Simulation summary

formula & symmetry & case & functional & remark & result \\
\hline
amorphous In-Ga-Zn oxide (In:Ga:Zn = 3:2:1) & - & O atom (bonded to 2 In and 2 Ga; 2.93 Å from the defect) at interstitial H (charge -1; as H on metal; nearest metals Ga at 1.5 Å, In at 2.3 Å, Ga at 3.4 Å, Ga at 3.7 Å and Zn at 3.8 Å) & LAK on r2SCAN geometries & such values missed their lab check; a learned potential made the glass; usually not the lowest form at this charge; includes a lasting rearrangement of the glass & NQCC C_Q for ¹⁷O 2.87 MHz \\
hafnon (HfSiO4) & - & interstitial antimony (Sb_i) diffusion, path: the lowest for long-range travel along one line, charge -1 & r2SCAN & a rival form or path lies close; it may have changed its form; not checked against measurements & Em at -2% biaxial (001) in-plane strain 0.734 eV \\
SiH3Cl* → SiH2Cl* + H* on Cl-precovered, Si-terminated NbSi2(10-12) (9.1 Cl/nm²) & - & slab cell with a surface area of 1.53 nm² & rev-vdW-DF2 & this method missed its lab check on clean surfaces' barriers; the surface itself rearranges; the layer rearranges into a lower form than its reference; an adsorbed state may be short-lived; the layer has a lower arrangement that the search missed; counts from the reactant's rearranged layer; the top may be too high, as its layer is in a higher form than the reactant's; the search may have missed a lower arrangement of the layer; may include a further rebuilding of the surface; the barrier may be far too high, as the top wasn't joined to the reactant; no saddle, as the path falls straight to the products & energy barrier of the proposed pathway from the adsorbed reactant 0.65 eV \\
RuO2 & P42/mnm & P migration by the interstitial mechanism, in the slowest direction, along [001] & r2SCAN+rVV10 + harmonic transition-state theory on rescaled r2SCAN geometries and vibrations & not checked against measurements; run without spin, though r2SCAN would give the crystal moments; one saddle of the network is mostly a move of host atoms, with an assumed prefactor; a lower path may have been missed; most of the impurity would be trapped at vacancies, so a measured diffusivity would be lower & log10 diffusivity (m²/s, T = 100 °C) -31.0; log10 diffusivity (m²/s, T = 400 °C) -20.4; log10 diffusivity (m²/s, T = 800 °C) -15.5; apparent activation energy of the diffusion coefficient at 400 °C 1.76 eV; log₁₀ of the diffusivity prefactor in m²/s at 400 °C -7.3 \\